- beta-Si3N4, tantalum on the silicon site (TaSi), charge 0, spin 1/2, about Cs symmetry, nucleus: Ta with 5 N at 1.94 to 2.73 Å, part of the defect and with the most spin: r2SCAN on HSE06 geometries (remark: transition-metal guests' couplings missed their lab check; the orbital term is left out, and may be large; the isotropic part lacks core polarization; in a test radical the isotropic part was over 25% off the all-electron value) axial ¹⁸¹Ta hyperfine coupling b (A∥ = a + 2b) 53.0 MHz